DFT results

nickel tantalate (space group P321) by r2SCAN+U → effective density of states in the valence band at 300 K 5.8e+19 cm^-3, separation of the two highest valence bands in the VBM spin channel 0.11 eV, magnitude of the VBM offset between spin channels 0.22 eV
Pu2MgRb2Se6 (space group C2/m) by r2SCAN+rVV10 → effective density of states in the valence band at 300 K 8.5e+19 cm^-3, separation of the two highest valence bands in the VBM spin channel 0.20 eV, magnitude of the VBM offset between spin channels 0.48 eV
FeNiO3 (space group R3) by r2SCAN+U → effective density of states in the valence band at 300 K 5.9e+20 cm^-3, separation of the two highest valence bands in the VBM spin channel 0.06 eV, magnitude of the VBM offset between spin channels 0.07 eV
HfNp3Na3S8 (space group R-3m) by r2SCAN meta-GGA → effective density of states in the valence band at 300 K 1.1e+20 cm^-3, separation of the two highest valence bands in the VBM spin channel 0.00 eV, magnitude of the VBM offset between spin channels 2.09 eV
Pu3NaCs4O12 (space group Im-3m) by r2SCAN meta-GGA → effective density of states in the valence band at 300 K 1.5e+20 cm^-3, separation of the two highest valence bands in the VBM spin channel 0.11 eV, magnitude of the VBM offset between spin channels 0.65 eV
PuS2Cl2 (space group C2/m) by r2SCAN+rVV10 → effective density of states in the valence band at 300 K 7.1e+20 cm^-3, separation of the two highest valence bands in the VBM spin channel 0.02 eV
Pu3CaCs4O12 (space group Im-3m) by r2SCAN meta-GGA → effective density of states in the valence band at 300 K 3.5e+19 cm^-3, separation of the two highest valence bands in the VBM spin channel 0.26 eV, magnitude of the VBM offset between spin channels 1.07 eV
Cr5GaS8 (space group Cm) by r2SCAN meta-GGA → effective density of states in the valence band at 300 K 9.4e+19 cm^-3, separation of the two highest valence bands in the VBM spin channel 0.06 eV, magnitude of the VBM offset between spin channels 0.04 eV
MnTlK2Cl8 (space group P-1) by r2SCAN+U+rVV10 → effective density of states in the valence band at 300 K 2.8e+20 cm^-3, separation of the two highest valence bands in the VBM spin channel 0.33 eV, magnitude of the VBM offset between spin channels 0.44 eV
Mn2Ba2F11 (space group P3_2) by r2SCAN+U → effective density of states in the valence band at 300 K 6.1e+20 cm^-3, separation of the two highest valence bands in the VBM spin channel 0.00 eV, magnitude of the VBM offset between spin channels 0.67 eV
TiCaCsCl6 (space group C2) by r2SCAN+U+rVV10 → effective density of states in the valence band at 300 K 3.6e+20 cm^-3, separation of the two highest valence bands in the VBM spin channel 1.82 eV, magnitude of the VBM offset between spin channels 1.90 eV
TiKCs2Br6 (space group Immm) by r2SCAN+U+rVV10 → effective density of states in the valence band at 300 K 1.1e+20 cm^-3, separation of the two highest valence bands in the VBM spin channel 1.04 eV, magnitude of the VBM offset between spin channels 1.06 eV
Yb2Sn2O7 (space group Fd-3m) by r2SCAN meta-GGA → effective density of states in the valence band at 300 K 9.1e+20 cm^-3, separation of the two highest valence bands in the VBM spin channel 0.00 eV, magnitude of the VBM offset between spin channels 0.16 eV
MoTlLiF6 (space group C2) by r2SCAN+U → effective density of states in the valence band at 300 K 6.4e+20 cm^-3, separation of the two highest valence bands in the VBM spin channel 0.07 eV, magnitude of the VBM offset between spin channels 1.29 eV
NiPt(NH3)4(C2O4)2·4H2O (space group I222) by r2SCAN+U+rVV10 → effective density of states in the valence band at 300 K 5.3e+20 cm^-3, separation of the two highest valence bands in the VBM spin channel 0.10 eV, magnitude of the VBM offset between spin channels 0.02 eV
NpCr2K2S6 (space group C2/m) by r2SCAN meta-GGA → effective density of states in the valence band at 300 K 5.5e+20 cm^-3, separation of the two highest valence bands in the VBM spin channel 0.05 eV, magnitude of the VBM offset between spin channels 0.62 eV